DFT results

formula  case  functional  remark  result
reaction Ru(cymene)(chd)* + O* → Ru(cyclo[C(C(CH3)2)CHCHC(CH3)CHCH])(chd)* + OH* on Ru(0001) precovered with 7.5 O per nm²  1.59 nm² cell, chd: 1,3-cyclohexadiene, cymene: p-cymene  harmonic transition-state theory on RPBE//rev-vdW-DF2  includes a transfer of charge that depends on the cell, and is probably overstated; may be too fast, as any rise to the separated fragments isn't counted  log10 of the forward rate constant in s⁻¹ (200 °C, per site at unit coverages) 3.5; log10 of the forward rate constant in s⁻¹ (300 °C, per site at unit coverages) 5.2; log10 of the forward rate constant in s⁻¹ (400 °C, per site at unit coverages) 6.5
Ir(CH2CHCH2)(CO)3* → Ir(CH2CHCH2)(CO)2* + CO* on NH-precovered Ir(111) (5.6 NH/nm²)  cell cross-section 1.61 nm^2  harmonic transition-state theory on r2SCAN+rVV10//rev-vdW-DF2  the same calculation in rev-vdW-DF2 missed its lab check on clean surfaces' barriers; a bond is so stretched that an adsorbate may be little more than its pieces; a ligand is bound by another atom than usual; the layer rearranges into a higher form than its reference, and a lower one may exist; an adsorbed state may be short-lived; the layer has a lower arrangement that the search missed; the search may have missed a lower arrangement of the layer; may be too fast, as any rise to the separated fragments isn't counted  log10 of the forward rate constant in s⁻¹ (200 °C) 12.6; log10 of the forward rate constant in s⁻¹ (300 °C) 12.6; log10 of the forward rate constant in s⁻¹ (400 °C) 12.6